DFT results

Compound; Symmetry; System; Method; Remark; Result; experiment
BaSrRu4Ge2AsP; Amm2; -; PBEsol; -; bulk modulus 83 GPa; -
In3SbS3; Cm; -; PET-OMAD-S (machine-learned potential); -; formation energy -0.4 eV/atom; -
Ga3NO3; R-3m; -; LDA; doubtful: it includes the strain energy of another functional's geometry; formation energy -1.8 eV/atom; -
AlCu; P6/mmm; [1-100] axis strained uniaxially by -2.4%; HSE06; -; lowest optical phonon at the zone centre (negative if imaginary) 58.21 cm⁻¹; -
Hf3Ge3N8; R-3m; under biaxial strain of +3% in the (11-20) plane, other dimensions fixed; PBEsol; -; static dielectric constant 40; -
ScZrZnCd; I4/mmm; -; r2SCAN+SOC; -; formation energy -0.3 eV/atom; -
SrSnO3; Cmcm; -; DD-PBE0; -; calculated band gap 5.0 eV; SrSnO3 (Pnma): band gap 3.93 eV
SrLaAgCu; F-43m; on the lattice of CaLaAgCu; HSE06; -; "density of states within about 0.2 eV of the Fermi level 0.663 states/eV per atom; mean Fermi velocity 4.478 10⁵ m/s"; -
Na2Li2SrP2; R-3m; -; MACE-MPA-0 (machine-learned potential); -; volume 21 Å³/atom; -
Ta3Ir5; Amm2; pressure: 6 GPa; r2SCAN; -; "longest distance from Ir to its first shell of neighbours 2.861 Å; change in volume -1.878 %"; -
ZnTiF6; Fm-3m; -; PBEsol; -; "lowest optical phonon at the zone centre (negative if imaginary) -32.18 cm⁻¹; mean electronic relative permittivity 2.495; long-wavelength refractive index (mean over directions) 1.580; birefringence (extraordinary less ordinary index) 0.000"; -
ordered Ba0.5Sr0.5Ni2; Immm; -; r2SCAN; doubtful: the average over energy may be far from the value at the Fermi level itself, and can even change the other way; density of states within about 0.2 eV of the Fermi level 1.207 states/eV per atom; -
Pt7Ag; Fm-3m; in the Pt7Ni lattice; r2SCAN; doubtful; density of states within about 0.2 eV of the Fermi level 1.223 states/eV per atom; -
Al4CO4; I-4; -; HSE06; -; calculated smallest direct gap 4.928 eV; -
RuCuIr2; Fm-3m; -; r2SCAN+SOC; -; net magnetic moment 0.7 μB/atom; -
HfPdGa; P-6m2; -; r2SCAN; -; "density of states within about 0.2 eV of the Fermi level 0.604 states/eV per atom; mean Fermi velocity 4.689 10⁵ m/s"; -